## Y4Zn3Ga in R-3m, neutral Y vacancy (next to 1 Ga and 7 Zn), 32-atom cell
GGA-PBEsol results
electronic density of states near the Fermi level (within about 0.4 eV): 0.844 states/eV per atom